First-principles data

Formula, Case, Theory, Remark, Result
"Gd/Ce co-doped ZrO₂ (12.5/6.25 cat.%, antipolar o-phase, Pbca) with 3.12% of its O sites vacant for charge balance", "unstressed, disorder represented by a single Zr₂₆Gd₄Ce₂O₆₂ quasirandom cell", HSE06 on r²SCAN+rVV10 geometries, not checked against measurements; the antipolar phase is strongly distorted; 4f levels left out, calculated bandgap energy (counting any defect levels) 3.68 eV
perovskite cell of 4 SrTiO₃ units with 1 of its titanium atoms replaced by zirconium, "coherently strained (001) film, biaxial ε∥ = -1%, P1 symmetry", DD-PBE0 on r²SCAN+rVV10 geometries, not checked against measurements; for one orientation of the dopants, calculated bandgap energy 3.67 eV
"hexagonal Al₀.₆₇Sc₀.₃₃N (layered, basal planes fixed flat) with site occupancies of 8.33% Be (cation) and 8.33% O (anion)", "unstressed, disorder represented by a single Al₂₈Sc₁₆Be₄N₄₄O₄ quasirandom cell", r²SCAN+rVV10, the same calculation in HSE06 missed its lab check, calculated bandgap energy (counting any defect levels) 1.97 eV
layered hexagonal (held flat) Al0.83Sc0.17N with In on 2.08% of the cation sites, "stress-free, one quasi-random Al39Sc8InN48 cell", HSE06 on r²SCAN+rVV10 geometries, this method missed its lab check, calculated bandgap energy (counting any defect levels) 3.52 eV